Computed values

According to TASK, Hf5Ti5Ge6 [Amm2] has a density of states within about 0.4 eV of the Fermi level of 0.498 states/eV per atom.
At the DFT-PBEsol level, tetragonal La-Fe-Al compound LaFe₄Al₈ [I4/mmm] shows a density of states within about 0.4 eV of the Fermi level of 0.630 states/eV per atom, a spin polarisation near the Fermi level of -31.76 % and a largest spin moment on one atom of 1.513 μB.
At the DFT-r2SCAN level, Ba2Cu6P3 [P-62m] shows a density of states within about 0.4 eV of the Fermi level of 0.226 states/eV per atom.
According to HSE06+D3(BJ), monoclinic Te₃As₄ [C2/m] has a density of states within about 0.4 eV of the Fermi level of 0.133 states/eV per atom.
At the r2SCAN+SOC level, the neutral In vacancy (VIn) (site 1 of 2) in tetragonal Pt-Pd-In compound Pt₁₂PdIn₃ [P4/mmm] (32-atom supercell) shows a density of states within about 0.4 eV of the Fermi level of 0.872 states/eV per atom.
According to DFT (LDA), Hf3TiN2 [Amm2] has a density of states within about 0.4 eV of the Fermi level of 0.470 states/eV per atom.
At the DFT-PBEsol level, orthorhombic Au-Ag compound Au₁₃Ag₃ [Amm2] (remark: doubtful) shows a density of states within about 0.4 eV of the Fermi level of 0.272 states/eV per atom.
According to DFT-HSE06, In3Ga3As2Sb4 [C222] has a density of states within about 0.4 eV of the Fermi level of 0.340 states/eV per atom.
According to DFT-PBEsol, Hf substituting for Mo in TaWMo2Se8 [P-6m2] (1 in 6) has a density of states within about 0.4 eV of the Fermi level of 0.349 states/eV per atom.
According to DFT-PBEsol, an Ag atom occupying a Cu lattice site (AgCu) in monoclinic Ca-Cu compound Ca₄Cu [Cc] (sublattice concentration 1/6) has a density of states within about 0.4 eV of the Fermi level of 0.960 states/eV per atom.
According to HISS, Hf substituting for Y in Mg3Y3Pt2Al [P31m] (1 in 9) has a density of states within about 0.4 eV of the Fermi level of 0.523 states/eV per atom.
At the DFT-HSE06 level, a neutral P-on-Cu antisite in La3Cu4P4O2 [I4/mmm] (26-atom cell) shows a density of states within about 0.4 eV of the Fermi level of 0.122 states/eV per atom.
According to DFT-HSE06, N substituting for C (site 1 of 4) in Ta5Nb3C8 [R-3m] (4.17% N) has a density of states within about 0.4 eV of the Fermi level of 0.270 states/eV per atom.
According to rev-vdW-DF2, D022 titanium trialuminide has a density of states within about 0.4 eV of the Fermi level of 0.466 states/eV per atom.
At the DFT-r2SCAN level, a Cd atom occupying an In lattice site (CdIn) in cubic nickel indium nitride Ni₃InN [Pm-3m] (sublattice concentration 1/8) shows a density of states within about 0.4 eV of the Fermi level of 0.445 states/eV per atom.
According to DFT-HSE06, hexagonal manganese aluminum silicide MnAl₂Si [P6₃/mmc] has a density of states within about 0.4 eV of the Fermi level of 0.314 states/eV per atom.
At the SOGGA level, a Pd atom occupying an Ag lattice site (PdAg) in hexagonal Sc-Ag-Ga compound ScAgGa [P-6m2] (16.7% Pd doping) shows a density of states within about 0.4 eV of the Fermi level of 0.634 states/eV per atom.
At the DFT-PBEsol level, Ni substituting for Rh in Rh2PdSb [I4/mmm] (1 in 16) shows a density of states within about 0.4 eV of the Fermi level of 0.914 states/eV per atom.
According to DFT-PBEsol, the neutral Au vacancy (VAu) (site 2 of 2) in hexagonal Mg-Au-In compound MgAu₆In [P-6m2] (24-atom supercell) (remark: doubtful) has a density of states within about 0.4 eV of the Fermi level of 0.342 states/eV per atom.
At the DFT-r2SCAN level, TiTa5Ge3 [R3] shows a density of states within about 0.4 eV of the Fermi level of 0.460 states/eV per atom and a highest zone-centre vibration of the computed cell of 278.1 cm⁻¹.
At the N12 level, a neutral Rh vacancy (site 1 of 3) in La2Rh4AlGe3 [P-4m2] (30-atom cell) shows a density of states within about 0.4 eV of the Fermi level of 0.664 states/eV per atom.
At the DFT-r2SCAN level, V substituting for W in Hf2Ta2WC5 [R-3m] (1 in 4) shows a density of states within about 0.4 eV of the Fermi level of 0.278 states/eV per atom.
At the vdW-DF-C09 level, orthorhombic Co-Ni-Ag compound Co₃Ni₂Ag₃ [Cmmm] shows a density of states within about 0.4 eV of the Fermi level of 1.308 states/eV per atom, a spin polarisation near the Fermi level of -75.65 % and a largest spin moment on one atom of 1.740 μB.
At the rev-vdW-DF2 level, monoclinic Sr-Pd compound Sr₂Pd₃ [C2/c] shows a density of states within about 0.4 eV of the Fermi level of 0.342 states/eV per atom.
At the DFT-PBEsol level, Au substituting for Nb (site 2 of 2) in NbIr [Pmma] (1 in 12) shows a density of states within about 0.4 eV of the Fermi level of 0.757 states/eV per atom.
At the rev-vdW-DF2 level, As substituting for Te (site 1 of 4) in TiMoTe4 [P-3m1] (1 in 24) shows a density of states within about 0.4 eV of the Fermi level of 0.428 states/eV per atom.
According to DFT-PBEsol, the neutral Sn vacancy (VSn) (site 4 of 7) in monoclinic tin germanide Sn₇Ge₉ [Cm] (48-atom supercell) has a density of states within about 0.4 eV of the Fermi level of 0.237 states/eV per atom.
At the DFT-HSE06 level, cubic Ca-Y-Rh-Pd compound CaYRhPd [F-43m] shows a density of states within about 0.4 eV of the Fermi level of 0.357 states/eV per atom.
According to DFT (LDA), a vanadium atom occupying an Al lattice site in cubic Co-Fe-Al compound Co₂FeAl [Fm-3m] (25% V doping) has a density of states within about 0.4 eV of the Fermi level of 1.086 states/eV per atom, a spin polarisation near the Fermi level of -48.47 %, a net spin moment of the cell of 19.33 μB and a largest spin moment on one atom of 2.684 μB.
According to GFN1-xTB (tight binding), a neutral Ge vacancy (site 2 of 5) in SnSi4Ge5 [R3m] (30-atom cell) has a density of states within about 0.4 eV of the Fermi level of 0.302 states/eV per atom.
At the AM05 level, tetragonal Y-Nb-Pd compound YNb₂Pd₉ [I4/mmm] shows a density of states within about 0.4 eV of the Fermi level of 0.475 states/eV per atom.
At the r2SCAN+D3(BJ)-ATM level, a S atom occupying a Se lattice site (SSe) (site 1 of 3) in monoclinic Sc₈As₃Se₄ [C2/m] (12.5% S doping) shows a density of states within about 0.4 eV of the Fermi level of 0.454 states/eV per atom.